Simulation summary

[HSE06 on r²SCAN geometries] a-InGaZnO4 (cooling rate 270 K/ps), O atom (bonded to 2 In, 1 Ga and 1 Zn; to 2 In and 1 Ga without the defect; 3.86 Å from the defect) at an O vacancy holding two H (charge +2; as one H on metal and a hydroxyl; the missing O was bonded to 3 Zn; nearest metals Zn at 1.8 Å, Zn at 2.2 Å, Zn at 2.5 Å, Zn at 3.2 Å and In at 3.7 Å) (remark: such values missed their lab check; a learned potential made the glass): oxygen-17 quadrupolar coupling C_Q = -2.04 MHz
[LAK on r²SCAN geometries] amorphous In-Ga-Zn-O (In:Ga:Zn = 4:2:3), O atom (bonded to 2 In and 2 Zn at 1.95 to 2.24 Å), pristine structure from quench run 2 (remark: such values missed their lab check; a learned potential made the glass): oxygen-17 quadrupolar coupling C_Q = 1.46 MHz
[HSE06 on r²SCAN geometries] amorphous In-Ga-Zn-O (In:Ga:Zn = 1:3:6), O atom (bonded to 2 Ga and 1 Zn; 3.40 Å from the defect) at an O vacancy holding one H (charge -1; as H on metal; the missing O was bonded to 1 Ga and 3 Zn; nearest metals Zn at 1.4 Å, Zn at 1.4 Å, Zn at 1.6 Å, Zn at 3.4 Å and Zn at 3.4 Å) (remark: such values missed their lab check; a learned potential made the glass; metals trap two of the electrons, and in HSE06 such forms are almost never as stable as charge +1): oxygen-17 quadrupolar coupling C_Q = 5.22 MHz
[HSE06 on r²SCAN geometries] amorphous In-Ga-Zn oxide (In:Ga:Zn = 1:1:2), O atom (neighbours Ga at 1.82 Å (which has 4 O), Ga at 1.82 Å (4 O), In at 2.21 Å (6 O); 2.55 Å from the defect) at an O vacancy holding one H (charge +1; as H on metal; the missing O was bonded to 1 Ga and 2 Zn; nearest metals Zn at 1.7 Å, Zn at 1.8 Å, Ga at 2.6 Å, Zn at 3.1 Å and Ga at 3.2 Å) (remark: such values missed their lab check; a learned potential made the glass; the sign means little, as η is near 1): oxygen-17 quadrupolar coupling C_Q = 5.49 MHz, quadrupole asymmetry parameter η = 0.92